Computed values

| Compound | System | Method | Remark | Removal energy at the easiest site found, with any ligands taken from the surface [eV] |
|---|---|---|---|---|
| O adsorbed on clean Ru(10-10), coverage 4.4 nm⁻² | removal of one surface atom as Ru(g), 0.92 nm² surface cell | r²SCAN+rVV10 | not checked against measurements; an upper bound; r2SCAN+rVV10's magnetism here may be an artefact | 7.79 |
| initially bare Mo(110), after adsorbing 3.6 H per nm² | removal of one surface atom as Mo(g), 0.84 nm² cell | r²SCAN+rVV10 | not checked against measurements; an upper bound | 7.56 |
| Si(110):H, one H on each top Si atom, after substituting F for 4.8 H per nm² | removal of one surface atom as SiF4(g), 1.25 nm² surface cell | r²SCAN+rVV10 | not checked against measurements; an upper bound | 4.28 |
| initially bare bixbyite In2O3(111), after adsorbing 10.1 HCl per nm² | removal of one surface atom as H2O(g), 1.78 nm² cell | rev-vdW-DF2//r²SCAN+rVV10 | not checked against measurements; a rebuilt layer, which a real surface needn't reach; an upper bound | 0.33 |
| initially bare ZrO₂(-111) (monoclinic phase) + 6.8 HCl/nm² adsorbed | removal of one surface atom as ZrCl4(g), 1.33 nm² surface cell | HSE06//r²SCAN+rVV10 | not checked against measurements; a rebuilt layer, which a real surface needn't reach; an upper bound | 3.67 |
| initially bare Cu(100), after adsorbing 3.9 H per nm² | removal of one surface atom as CuH(g), 1.01 nm² cell | RPBE//r²SCAN+rVV10 | not checked against measurements; an upper bound | 2.71 |
| fluorinated ZnO(10-10) (wurtzite, rearranged, with F) + 3.0 adsorbed HF per nm² | removal of one surface atom as ZnF2(g), 1.34 nm² surface cell | HSE06//r²SCAN+rVV10 | not checked against measurements; a rebuilt layer, which a real surface needn't reach; an upper bound | 2.78 |
| reconstructed clean β-Ga₂O₃(010) surface after adsorption of 2.9 HCl molecules per nm² | removal of one surface atom as H2O(g), 1.37 nm² surface cell | HSE06//r²SCAN+rVV10 | not checked against measurements; an upper bound | 1.99 |
| S-adsorbed RuAl(110) (θ = 12.0 S/nm², initially adsorbate-free surface) | removal of one surface atom as Ru(g), 1.00 nm² surface cell | RPBE//r²SCAN+rVV10 | not checked against measurements; a rebuilt layer, which a real surface needn't reach; an upper bound; r2SCAN+rVV10's magnetism here may be an artefact | 5.95 |
| AlN(10-10), with one OH on each top Al and one H on each top N, after adsorbing 8.6 HF per nm² | removal of one surface atom as NH3(g), 0.93 nm² surface cell | HSE06//r²SCAN+rVV10 | not checked against measurements; a rebuilt layer, which a real surface needn't reach; an upper bound; the starting surface has a lower form | 0.32 |
| initially bare TiN(100) after substitution of 8.4 N per nm², each by 2 O | removal of one surface atom as TiO2(g), 0.71 nm² surface cell | rev-vdW-DF2//r²SCAN+rVV10 | not checked against measurements; a rebuilt layer, which a real surface needn't reach; an upper bound | 9.20 |
| HF-dosed SiO₂ (0001) surface (α-quartz, initially 9.7 geminal Si-OH per nm²) after adsorption of 5.6 HF per nm² | removal of one surface atom as SiF4(g), 1.44 nm² surface cell | HSE06//r²SCAN+rVV10 | not checked against measurements; an upper bound | 2.73 |
| initially bare MgO(100), after replacing 5.7 O per nm² by 2 Br each | removal of one surface atom as MgBr2(g), 1.41 nm² cell | RPBE//r²SCAN+rVV10 | not checked against measurements; a rebuilt layer, which a real surface needn't reach; an upper bound | 1.01 |
| hydroxylated (001) surface of anatase TiO₂, carrying 4.7 terminal OH per nm², with 4.7 HF per nm² adsorbed | removal of one surface atom as TiF4(g), 1.28 nm² surface cell | RPBE//r²SCAN+rVV10 | not checked against measurements; a rebuilt layer, which a real surface needn't reach; an upper bound | 1.16 |
| Cl adsorbed on clean Al(111), coverage 4.8 nm⁻² | removal of one surface atom as AlCl3(g), 0.83 nm² surface cell | r²SCAN+rVV10 | not checked against measurements; a rebuilt layer, which a real surface needn't reach; an upper bound | 1.23 |
| initially bare InP(110), after adsorbing 2.7 H per nm² | removal of one surface atom as InH(g), 1.47 nm² cell | HSE06//r²SCAN+rVV10 | not checked against measurements; an upper bound | 3.72 |
| initially bare Si0.5Ge0.5(100), with buckled dimers (p(2×2)), after adsorbing 6.5 F per nm² | removal of one surface atom as SiF4(g), 1.23 nm² cell | HSE06//r²SCAN+rVV10 | not checked against measurements; a rebuilt layer, which a real surface needn't reach; an upper bound; one random arrangement of the alloy | 1.26 |
| 4H-SiC(0001), with one H on each top Si atom, after replacing 1.0 H per nm² by F | removal of one surface atom as SiF(g), 0.98 nm² surface cell | HSE06//r²SCAN+rVV10 | not checked against measurements; an upper bound; on the hexagonally stacked one of this polytype's two terraces | 9.63 |
| structurally rearranged, initially clean (001) face of monoclinic HfO₂ that has adsorbed 2.8 HCl molecules per square nanometer | removal of one surface atom as H2O(g), 1.05 nm² surface cell | RPBE//r²SCAN+rVV10 | not checked against measurements; an upper bound | 1.08 |